clean Si(001)-(2×1) surface, reaction Si3H8(g) → Si3H7* + H* (dissociative adsorption) at neighbouring atoms of two dimers in one row (bare Si and bare Si), 2.36 nm² supercell; RPBE//r2SCAN+rVV10 (remark: r2SCAN+rVV10 missed its lab check on barriers); activation barrier from the adsorbed state: 0.27 eV; relative energy of the transition state (zero = separated reactants): 0.45 eV; overall activation energy, largest rise from any state to a later one: 0.45 eV
SiO2(101) surface (α-cristobalite) bearing 4.9 OH/nm² as single silanols, reaction O-H* + MoOCl4 → O-MoOCl3* + HCl (first ligand exchange), 1.63 nm² supercell; HSE06-D3(BJ)//r2SCAN+rVV10 (remark: r2SCAN+rVV10 missed its lab check on barriers); activation barrier from the adsorbed state: 0.59 eV; relative energy of the transition state (zero = separated reactants): -0.41 eV; activation energy of the reverse reaction starting from the adsorbed products: 0.49 eV; overall energy barrier including desorption (largest rise from any state to a later one): 0.75 eV